Computed values

Be2NbNi4Si2 (space group No. 139)
functional: DFT (r2SCAN)
mismatch between the filled Ni d states and palladium's: 0.37 eV

NbNi2Si2 (space group I4/mmm)
functional: DFT (r2SCAN)
mismatch between the filled Ni d states and palladium's: 0.23 eV